With vdW-DF2, we obtain for Pb4Si4Ge3C5 in Imm2 a density of states within about 0.4 eV of the Fermi level of 0.304 states/eV per atom. Experiment gives undoped LaF3 (P-3c1) a band gap of 9.7 eV. Calculations on Br substituting for F (Br_F) (next to 8 F and 4 La) in tysonite LaF₃ in P3̄c1 (1 in 18) with HSE12s yield a calculated widest gap near the Fermi level of 7.650 eV and a calculated gap between filled and empty levels of 7.650 eV. Calculations on the (11-20) surface of CsRbCd2P2 in P-3m1 (8.8 Å film) with r2SCAN meta-GGA yield an electron affinity of 2.2 eV. Calculations on As substituting for N (As_N) (6-fold site) in LaTaN₂O in Fmm2 (1 in 16) with r2SCAN meta-GGA yield a lattice constant a of 7.922 Å, a lattice constant b of 8.400 Å, a lattice constant c of 8.268 Å, a mean distance from the doped site to its 2 nearest neighbours of 2.397 Å and a change in volume per atom of 3.986 %. With r2SCAN meta-GGA, we obtain for RuRh₃Al₈ in Immm a volume of 14 Å³/atom. With DFT-LDA, we obtain for AgPbSeF in P4/nmm (remark: doubtful: it includes the strain energy of another functional's geometry) a formation energy of -1.1 eV/atom. With r²SCAN+SOC, we obtain for Ag substituting for Cu (site 3 of 4) in Mg3Cu8Zn in Cm (1 in 24) a density of states within about 0.4 eV of the Fermi level of 0.359 states/eV per atom. With HSE06 hybrid DFT, we obtain for the (100) surface of RhCo2 in P4/nmm (3.9 Å film) a magnetic moment of 1.7 μB/atom.